B3LYP-D4/C-PCM with no outer waters predicts that [NbF5(H2O)2](aq) (heptacoordinate PBP geometry, S = 0) has a smallest bond length between Nb and F of 1.904 Å, a longest Nb–F bond length of 1.936 Å and a Nb–OH2 bond length of 2.226 Å.